Calculated properties

Q: What does r²SCAN give for Cl at an interstitial site (Cl_i) in elemental silicon (net spin 0 μB at charge +1 and 1 μB at charge 0) (remark: depends on the cell's size; such barriers missed their lab check, and real ones can be far lower)?
A: The Marcus capture barrier (electron capture at charge +1) is 0.01 eV.

Q: What does LAK on r2SCAN geometries give for an O atom (bonded to 1 Ga and 2 Zn; 3.66 Å from the defect) at an O vacancy (charge +2; the missing O was bonded to 1 In and 2 Ga; nearest metals In at 2.1 Å, Ga at 2.6 Å, Ga at 2.6 Å, In at 3.3 Å and Zn at 3.4 Å) in low-density amorphous structure of InGaZnO4 at 5.53 grams per cubic centimetre (remark: such values missed their lab check; a learned potential made the glass)?
A: The quadrupole coupling C_Q of ¹⁷O is 3.86 MHz.

Q: What does transition-state theory on r2SCAN+rVV10 give for the reaction OH* + pyrrole → NC4H4* + H2O on a-Al2O3 slab with 7.2 surface OH per nm² (1.11 nm² cell, gas at 10 Pa) (remark: this method missed its lab check on sticking probabilities; includes a surface proton's move; one patch of a glass that a learned potential made; other bonds change too; the slab has a lower form)?
A: The log10 of the net rate per site in s⁻¹, ignoring competing reactions (150 °C) is -8.6, the log10 of the net rate per site in s⁻¹, ignoring competing reactions (250 °C) is -6.3, the log10 of the net rate per site in s⁻¹, ignoring competing reactions (350 °C) is -4.8 and the log10 of the net rate per site in s⁻¹, ignoring competing reactions (450 °C) is -3.7.

Q: What does r2SCAN ΔSCF on r2SCAN+rVV10 geometries give for an N atom (bonded to H, C and N) of intact adsorbed 1,2,4-triazole on dried amorphous SiO2, with strained, exposed Si and 1.4 free OH per nm² (coverage 0.69 per nm²) (remark: not checked against measurements; one small patch, and a learned potential made the glass; the surface is metastable, as it has a lower form)?
A: The initial-state part of the N 1s shift (relative to N bonded to H, C and N in gaseous triazole) is 2.30 eV.

Task: estimate the r²SCAN result for the vacancy–vacancy complex (VO–VO) in polar orthorhombic hafnium(IV) oxide [Pca21] (in its lowest form at each charge) (remark: not checked against measurements).
Answer: relaxation volume (charge +1, Fermi level at the valence band top) -2.8 Å³ and relaxation volume (charge +1, Fermi level at the conduction band bottom) -1.0 Å³

Task: estimate the HSE06 (partly with r2SCAN force constants) + T-matrix and Boltzmann transport result for Be on Al's site in AlSb [F-43m] (charge -1, no free-carrier scattering, 1e20 defects/cm³) (remark: the same calculation in r2SCAN missed its lab check on dopants that give free carriers; the defect's scattering is probably a little low).
Answer: lattice thermal conductivity at 300 K (with only the defect's force-constant change) 54.9 W/(m K)

Q: What does r2SCAN+rVV10//rev-vdW-DF2 give for CH3C(CH2)NC(ads) → CH3C(CH)NC(ads) + H(ads) on the Ni(111) surface (remark: the same calculation in rev-vdW-DF2 missed its lab check)?
A: The activation barrier from the adsorbed reactant is 0.71 eV.

Q: What does r2SCAN+rVV10 give for Ba-substituted m-phase HfO2 (P21/c) with a Ba cation fraction of 3.12% and a compensating O-vacancy fraction of 1.56% (clamped to the polar phase's (001) plane at 0% biaxial strain, in its own lowest orientation, one quasi-random Hf31BaO63 cell) (remark: not checked against measurements)?
A: The mean static permittivity (at fixed strain) is 17.6, the static permittivity normal to the film (at fixed strain, with its long axis along the film's normal and its twofold axis in the film's plane) is 15.1, the mean optical permittivity is 4.60, the lowest principal static permittivity (at fixed strain) is 14.6, the middle principal static permittivity (at fixed strain) is 19.0 and the highest principal static permittivity (at fixed strain) is 19.1.

Q: What does PBEsol ΔSCF on r2SCAN+rVV10 geometries give for a C atom (in C12H10Mo; bonded to H, 2 C and Mo; one of 7 alike) of reacted Mo(C6H6)2 (split into C12H10Mo (on Ru) and 2 × H (on Ru)) on clean Ru(0001) surface (coverage 0.99 per nm²) (remark: its lab check passed, but had no case like this; other products may be lower)?
A: The core-level C 1s binding energy (from the Fermi level, calibrated to one measured line) is 284.78 eV.

Q: What does r2SCAN+rVV10//rev-vdW-DF2 give for Co(CH2CHCH2)(CO)3 on the Si-terminated (111) surface of CoSi2 (remark: the same calculation in rev-vdW-DF2 missed its lab check on binding energies; an adsorbed state has a lower form, perhaps behind a barrier)?
A: The harmonic free energy of adsorption at 10 Pa (200 °C) is 0.70 eV, the harmonic free energy of adsorption at 10 Pa (300 °C) is 0.96 eV and the harmonic free energy of adsorption at 10 Pa (400 °C) is 1.22 eV.

Q: What does CCSD(T)//ωB97X-D3(BJ) give for the gas-phase dissociative ionization e⁻ + PhCOOH → C7H5O2 (SMILES [O]C(=O)c1ccccc1) + H⁺ + 2 e⁻ (parent molecule: benzoic acid)?
A: The thermochemical threshold energy at 0 K is 18.27 eV.

Q: What does HSE give for H_i in a-In-Ga-Zn-O (In:Ga:Zn = 4:1:1) (mean over sites) (remark: a learned potential made the glass; not checked against measurements; the RPA puts such levels lower in energy; some of its traps are shallow in r2SCAN, and may ionise in a larger cell)?
A: The transition level below conduction band (+1/-1) is -0.90 eV and the transition level below conduction band (+1/-1, after any downhill hop at each charge) is -0.90 eV.

Q: What does ωB97M-V//ωB97X-D3(BJ) give for the gas-phase dissociation GaMe3(PMe3) → GaMe2(PMe3) + CH3 (remark: not checked against measurements)?
A: The bond dissociation energy at 0 K is 3.27 eV.

Task: estimate the r2SCAN on r2SCAN+rVV10 geometries result for the reaction Si-N + NH3 → Si-NH2 + H-N of one molecule with one Si-N bond in non-crystalline SiOCN with 11 atom % H (represented by Si40O40N18C10H14) (at one 1.77 Å bond picked as typical, with the attacked Si bonded to 1 O and 3 N, and the leaving N to 3 Si at angles of 119° and 122° to the bond) (remark: not checked against measurements; the glass is a bond-switching model).
Answer: energy of the molecule beside the bond before it reacts (relative to the free gas and the empty glass) -0.26 eV

Q: What does ωB97M-V//ωB97X-D3(BJ) give for the reaction of TaCl5 with H2O2 to form Ta(OOH)Cl4 and HCl in the gas phase (remark: this method missed its lab check on activation energies)?
A: The activation enthalpy at 298 K (from separated reactants, singlet path) is 10.5 kJ/mol.

Task: estimate the r2SCAN+rVV10 result for a vacuum-separated ZrO2 (011) slab containing 8 cation layers and constructed from the monoclinic structure (space group P21/c) (2×1 cell, bare) (remark: not checked against measurements).
Answer: mean bond length in cation layer 1 (counted from the surface, mean of both faces) 2.078 Å, mean bond length in cation layer 2 (counted from the surface, mean of both faces) 2.138 Å, mean bond length in cation layer 3 (counted from the surface, mean of both faces) 2.141 Å and mean bond length in cation layer 4 (counted from the surface, mean of both faces) 2.145 Å

Task: estimate the r2SCAN ΔSCF on r2SCAN+rVV10 geometries result for an F atom (bonded to Si of the surface; F-surface Si 1.65 Å) of reacted XeF2 (split into Xe (with no bond to the surface) and 2 × F (on Si)) on a-Si3N4 with 4.3 NH2 sites and 4.3 NH sites per nm² of surface (coverage 0.86 per nm²) (remark: its lab check passed, but had no case like this; one small patch, and a learned potential made the glass; the surface is metastable, as it has a lower form; other products may be lower).
Answer: core-level F 1s binding energy (from the vacuum level of the adsorbate-free surface, calibrated to one measured line) 689.14 eV

Q: What does rev-vdW-DF2 give for C2H2 adsorbed on Rh(111) precovered with 15.9 Zn per nm² (1.01 nm² cell)?
A: The shortest bond from adsorbate C to surface Zn is 2.02 Å, the C-H bond length within the adsorbate is 1.10 Å and the C-C bond length within the adsorbate is 1.37 Å.

Q: What does transition-state theory on r2SCAN+rVV10 give for the reaction [C6H17N2Si]* + MoO2(acac)2 → acac* + [C6H17N2Si]MoO2(acac)* (MoO2(acac)2 = bis(acetylacetonato)dioxomolybdenum) at a full inhibitor layer of bis(dimethylamino)dimethylsilane (bound by SiMe2(NMe2)2 → SiC6H17N2* + ½ H2; 2.0 per nm²) on bare Mo(110) (1.54 nm² cell, gas at 10 Pa) (remark: not checked against measurements; from a constrained structure, not a true saddle; the adsorbed precursor is ionized, so this holds only at about one per cell; with estimated vibrations)?
A: The log10 of the prefactor of the reaction from the adsorbed state in s⁻¹ (250 °C) is 9.4 and the log10 of the rate constant of the reaction from the adsorbed state in s⁻¹ (250 °C) is -24.3.

Q: What does PBEsol (partly with r2SCAN force constants) + T-matrix and Boltzmann transport give for interstitial C in diamond-cubic Ge [Fd-3m] (charge +1, 1 unpaired electron, no free-carrier scattering) (remark: the same calculation in r2SCAN missed its lab check on dopants that give free carriers; leaves out scattering by the defect's spin or reorientation; rough, as its electronic state depends on the k-points; the host's gap nearly or wholly closes in this functional; the force constants are rough; sensitive to a small gap between the defect's levels)?
A: The threshold defect concentration (lowering the lattice thermal conductivity at 300 K by 10%) is 6.9e+18 cm⁻³ and the threshold defect concentration (lowering the lattice thermal conductivity at 300 K by 50%) is 1.3e+20 cm⁻³.

Q: What does rev-vdW-DF2 give for SiH-covered Si-terminated ZrSi2(021) (c < a < b setting) (0.92 nm² cell) (remark: the surface itself rearranges)?
A: The work function (13.1 per nm²) is 4.35 eV, the mean Bader charge per adsorbate (13.1 per nm²) is -0.12 e, the work function (14.2 per nm²) is 4.54 eV and the mean Bader charge per adsorbate (14.2 per nm²) is -0.10 e.

Task: estimate the r2SCAN+rVV10 result for tetragonal (P42/nmc) ZrO2 with Ce on 12.5% of the cation sites, with the dopants filling adjacent cation planes in turn, normal to the polar phase's c axis (stress-free, Zr28Ce4O64 cell) (remark: not checked against measurements).
Answer: Hill bulk modulus 188 GPa and Hill shear modulus 73 GPa

Task: estimate the unimolecular rate theory on ωB97M(2)//PBE0-D3(BJ) result for gaseous Ir(EtCp)(cod) (10 Pa in 100 Pa of N2, cod: 1,5-cyclooctadiene) (remark: the same calculation in ωB97M-V missed its lab check on main-group rates; faster routes may be missing).
Answer: log10 of an upper bound on the total one-step unimolecular decomposition rate in s⁻¹ (100 °C) -29.2, log10 of an upper bound on the total one-step unimolecular decomposition rate in s⁻¹ (200 °C) -18.9, log10 of an upper bound on the total one-step unimolecular decomposition rate in s⁻¹ (300 °C) -12.2, log10 of an upper bound on the total one-step unimolecular decomposition rate in s⁻¹ (400 °C) -7.5 and temperature at which an upper bound on the total one-step unimolecular decomposition rate reaches 0.01 s⁻¹ 570 °C

Q: What does rev-vdW-DF2 give for the Ta_Pd defect 1.9 Å below the Pd(100) surface (remark: this method missed its lab check on pure metals)?
A: The substitution energy (Ta taken from solid Ta, Pd returned to solid Pd) is -3.37 eV and the segregation energy (from the like site 3.9 Å deep, negative if this site is favored) is -0.22 eV.